First-principles data

- Ru in P63/mmc, cleavage through a sheet of Mn on Ru sites in the (0001) plane, 3.95 Mn per nm² or 1 per 4 primitive cells of the plane, neutral cell, cut between atomic planes 2.13 Å apart: r2SCAN (remark: r2SCAN probably overstates the clean faces' magnetism) traction at a rigid opening displacement of 0.25 Å 29.2 GPa, traction at a rigid opening displacement of 0.45 Å 36.0 GPa, traction at a rigid opening displacement of 0.56 Å 36.7 GPa, traction at a rigid opening displacement of 0.65 Å 36.3 GPa, traction at a rigid opening displacement of 0.9 Å 32.2 GPa, traction at a rigid opening displacement of 1.4 Å 20.4 GPa